* single Ru-for-Co substitution 0.1 Å under the mixed Co–Si termination of CoSi(100): rev-vdW-DF2 (remark: this method missed its lab check on pure metals) energy of segregation from the corresponding site 4.3 Å deep to this site (negative if favorable) -0.30 eV
* (100) ScF₃ at the fivefold site, reaction Sc(Me2amd)2* + F* → Sc vacancy + ScF(Me2amd)2(g) (Me2amd = N,N'-dimethylacetamidinate) at a top Sc atom (originally bonded to 5 F), 1.62 nm² surface cell: RPBE//r²SCAN+rVV10 (remark: not checked against measurements; a state may be metastable; crowded by its periodic images; the vacancy's form may be peculiar to r2SCAN+rVV10) E_des(etch product) 2.26 eV
* Cl-terminated Si₀.₅Ge₀.₅(100)-(2×1) surface with one Cl per dimer atom, removal of one surface atom as SiCl(g), 1.23 nm² surface cell: r²SCAN+rVV10 (remark: not checked against measurements; an upper bound; one random arrangement of the alloy) lowest removal energy found among the sites, with any ligands supplied by the surface 5.52 eV
* gaseous Ta(OH)4⁺, singlet, cation of: tetrahydroxotantalum: ωB97X-D3(BJ) ZPVE 1.380 eV
* Si, H–Zn defect pair (Hᵢ–Zn(Si)), defect charge 0, near-Cs geometry, strictly C1: PBEsol at r²SCAN's lattice d(H–Si) at the defect (64-atom host supercell, 1 k-point) 1.556 Å
* SiO₂ (amorphous, Si-CH₃ coverage 4.1 nm⁻²), etch step (*O)2Si(CH3)2 + HF(g) → (*O)SiF(CH3)2 + *OH (HF breaking the Si-O back bond), Si site with initial bond lengths Si-O 1.64, 1.65 Å and Si-C 1.84, 1.85 Å, breaking the 1.65 Å bond, 1.45 nm² cell: r²SCAN+rVV10 (remark: one patch of a glass that a learned potential made; one site of one small amorphous model) Si-F distance at the transition state (a bond that the reaction forms) 2.02 Å, O-H distance at the transition state (a bond that the reaction forms) 1.10 Å, scissile F–H bond length in the transition structure 1.26 Å, scissile Si–O bond length in the transition structure 1.85 Å, lower bound on the imaginary frequency of the transition state 461 cm-1
* a single Ta adatom on Ru(0001), with a full layer of H in fcc hollows: RPBE (remark: the same calculation in r2SCAN+rVV10 missed its lab check on barriers; the adatom is metastable, as it's lower once it enters or rearranges the surface; it may sink or react before it hops) adatom migration barrier for hopping in the most favorable direction 0.632 eV
* diffusion of the interstitial C in bulk CsCl-type RhAl: DFT (r2SCAN) (remark: not checked against measurements) migration energy 0.56 eV